| formula | space group | method | Qox (first step, Li extraction) [mAh/g] | gravimetric lithium storage capacity in the initial reduction step [mAh/g] |
|---|---|---|---|---|
| KLi2F3 | Immm, orthorhombic | r²SCAN | 244 | 244 |